DFT-HSE06 run on triclinic Hf6C3N2O in P-1, V(N)[0], 36-atom cell finished: density of states within about 0.4 eV of the Fermi level = 0.206 states/eV per atom
BEEF-vdW run on monoclinic rhodium niobium oxide RhNbO4 (010) surface in P2/c, 5.7 Å film finished: electron affinity = 6.1 eV
DFT-PBEsol run on orthorhombic yttrium iridium gold silicide Y2Ir3AuSi4 in C222, Ge(Si) (site 2 of 3), 1 in 12 finished: density of states within about 0.4 eV of the Fermi level = 0.524 states/eV per atom
PET-MAD-S 1.6 (machine-learned potential) run on tetragonal intermetallic NbPdGa in I4mm (remark: without LO-TO splitting) finished: top optical phonon = 245 cm-1